DFT results

According to DFT (r2SCAN), monoclinic Zr2Cr4Fe3C3 (space group C2/c) has a Fermi-level DOS projected onto Zr 4d orbitals (per eV per Zr atom) of 0.30, a Fermi-level DOS projected onto Cr 3d orbitals (per eV per Cr atom) of 0.85, a Fermi-level DOS projected onto Fe 3d orbitals (per eV per Fe atom) of 0.48 and a Fermi-level DOS projected onto C 2p orbitals (per eV per C atom) of 0.075.

At the DFT (r2SCAN) level, SrMg2RhGa (space group P4/mmm) shows a CIE 1976 lightness of 69, a colour parameter a* of 0.00, a b* value of -6 and a C* (CIELAB color) of 6.

According to DFT (r2SCAN), monoclinic Ni3PtSi4 (space group P21/m) has a minimum nickel–silicon bond distance d_min of 2.26 Å and a minimum platinum–silicon bond distance d_min of 2.39 Å.

According to DFT (r2SCAN), tetragonal MgMoRh6 (space group P4/mmm) has a magnitude of e²qQ/h at the Mo site of 0.148 MHz and a highest ν_NQR(Mo) of 0.044 MHz.

According to DFT (r2SCAN), tetragonal TaVPt6 (space group P4/mmm) (remark: metallic, and in good metals electrons carry most of the heat) has a B/G of 2.28, a longitudinal elastic wave velocity (v_l) of 4.65 km/s, a sound velocity v_T (shear mode) of 2.45 km/s, an average acoustic velocity of 2.74 km/s, a Debye temperature of 328 K and a κ_L,min of 0.86 W m⁻¹ K⁻¹.

At the r²SCAN+rVV10 level, orthorhombic SrYAuTe2S (space group Cmcm) shows a principal component of the electric field gradient at the strontium site of -0.83 ×10²¹ V/m², an asymmetry parameter of the electric field gradient at Sr of 0.79, a magnitude of e²qQ/h at the Sr site of 6.09 MHz, a highest ν_NQR(Sr) of 0.961 MHz, a principal component of the electric field gradient at the yttrium site of -1.86 ×10²¹ V/m² and an asymmetry parameter of the electric field gradient at Y of 0.41.

According to DFT (r2SCAN), cubic Ra2RhNbO6 (space group Fm-3m) has a density of states effective mass for electrons of 4.0 m0, a N_C (300 K) of 2e+20 per cm³, an energy difference between the first and second conduction bands of 0.00 eV, an effective mass of a hole (m*_h) of 2.7 m0, a hole density-of-states effective mass of 13 m0 and a 300 K effective density of valence-band states N_V of 1.2e+21 per cm³.

According to DFT (r2SCAN), hexagonal Y3IrPdAgIn3 (space group P-6) has a Fermi-level density of states of 0.54 per eV per atom.

According to DFT (r2SCAN), tetragonal ScIn(PO4)2 (space group I-4m2) has an ab-plane effective electron mass of 0.49 m0 and an electron effective mass along c of 0.77 m0.

According to r²SCAN shifted to the HSE06 gap, monoclinic Li4PN3 (space group Cc) has a n(0) of 1.94, an ion-clamped dielectric constant of 3.78, a n at 589 nm of 1.99, a static electronic birefringence of 0.148, a birefringence (λ = 589 nm) of 0.161 and a ν_d of 26.

According to DFT (r2SCAN), monoclinic YP3O9 (space group P21/m) has a c-axis hole effective mass of 4.9 m0 and a m*_h,b of 16 m0.

According to DFT (r2SCAN), rhombohedral HfZr2NbZn8 (space group R3m) (remark: metallic, and in good metals electrons carry most of the heat) has a B/G of 1.58, a longitudinal elastic wave velocity (v_l) of 5.21 km/s, a sound velocity v_T (shear mode) of 3.05 km/s, an average acoustic velocity of 3.38 km/s, a Debye temperature of 400 K and a κ_L,min of 0.99 W m⁻¹ K⁻¹.

At the DFT (r2SCAN) level, Hf2Al6Ge (space group C2/m) shows a Fermi-level density of states of 0.43 per eV per atom.

According to r²SCAN+U, monoclinic Co3V(PO4)4 (space group Pm) has a number of electrons in occupied 2p states per O atom of 5.0 and an occupied O 2p band center relative to the valence band maximum of -4.01 eV.

At the DFT (r2SCAN) level, tetragonal Ac2MnO2Se2 (space group P-4m2) shows an average volume per atom of 22.9 Å³ per atom.

At the DFT (r2SCAN) level, AlSiO3 (space group P-31m) shows an ab-plane effective electron mass of 3.3 m0 and an electron effective mass along c of 2.7 m0.

According to DFT (r2SCAN), Ca5YbO6 (space group C2/m) has a volume-specific absorption cross-section σ_abs/V of a small sphere in H₂O (400–700 nm) of 4.3 μm²/μm³ and a volume-specific absorption cross-section σ_abs/V of a small sphere in H₂O (700–1350 nm) of 4.9 μm²/μm³.

According to r²SCAN shifted to the HSE06 gap, Bi2ZnF8 (space group C2/m) has a refractive index at 7° from [001] at a wavelength of 589 nm of 1.72, a n_b(589 nm) of 1.72 and a refractive index nearly perpendicular to (100) at a wavelength of 589 nm of 1.74.

At the DFT (r2SCAN) level, tetragonal UNi2Ge2 (space group I4/mmm) shows a highest spin moment in any atom-centred sphere of 2.36 μB.

According to r²SCAN+U, monoclinic Na3Ga3VO8 (space group C2/m) has a density of states effective mass for electrons of 8.2 m0, a N_C (300 K) of 5.8e+20 per cm³, an energy separation to the next conduction band of the same spin of 0.09 eV, an effective mass of a hole (m*_h) of 18 m0, a hole density-of-states effective mass of 13 m0 and a 300 K effective density of valence-band states N_V of 1.2e+21 per cm³.

At the r²SCAN+rVV10 level, tetragonal Cs2BaSnO4 (space group I-4) shows an average Cs Bader charge of 0.83 e, an average Ba Bader charge of 1.54 e, an average Sn Bader charge of 2.29 e and an average O Bader charge of -1.37 e.

At the DFT (r2SCAN) level, WMoNi2 (space group Pm) shows an ε″ (interband, 3 eV) of 25 and an ε″ (interband, 5 eV) of 13.

At the DFT (r2SCAN) level, SrPd4Ag (space group F-43m) shows a 11 component of the elastic stiffness tensor in Voigt notation of 146 GPa, a 12 component of the elastic stiffness tensor in Voigt notation of 89.0 GPa and a 44 component of the elastic stiffness tensor in Voigt notation of 37.4 GPa.

According to DFT (r2SCAN), Sc2VC3 (space group Pbam) has an E_form of -0.63 eV atom⁻¹.

According to DFT (r2SCAN), Mg14ZrSn (space group Amm2) has a number of electrons in occupied 4d states per Zr atom of 3.8, a band center ε_4d − E_F of occupied Zr states of -1.35 eV, a number of electrons in occupied 5s states per Sn atom of 1.7, a band center ε_5s − E_F of occupied Sn states of -7.76 eV, a number of electrons in occupied 5p states per Sn atom of 3.9 and a band center ε_5p − E_F of occupied Sn states of -3.01 eV.

At the r²SCAN+rVV10 level, Ba2YScS5 (space group Cmc21) shows an average volume per atom of 26.0 Å³ per atom.

According to r²SCAN+rVV10, orthorhombic BaTeSe2 (space group C222) has an ε″ (interband, 3 eV) of 4.5 and an ε″ (interband, 5 eV) of 4.4.

According to r²SCAN+rVV10, hexagonal NaNbTe2 (space group P63/mmc) has an ab-plane effective electron mass of 0.72 m0 and an electron effective mass along c of 0.40 m0.

According to r²SCAN+rVV10, PbCd4Te5 (space group Imm2) has a principal component of the electric field gradient at the lead site of -3.50 ×10²¹ V/m² and an asymmetry parameter of the electric field gradient at Pb of 0.45.

According to DFT (r2SCAN), Ni2MnGe (space group Cmcm) has a CIE 1976 lightness of 76, a colour parameter a* of 0.00, a b* value of 3 and a C* (CIELAB color) of 3.

At the DFT (r2SCAN) level, tetragonal Mg2Pd5GeSi2 (space group P4/mbm) shows a spectral width of the hyperbolic regime of 0.00 eV and a ⟨ε_2^inter⟩ (800–2500 nm) of 50.

At the DFT (r2SCAN) level, orthorhombic Mg3GaAl (space group Immm) shows a minimum gallium–aluminum bond distance d_min of 2.56 Å, a distance between nearest magnesium atoms of 2.73 Å and a minimum magnesium–gallium bond distance d_min of 2.74 Å.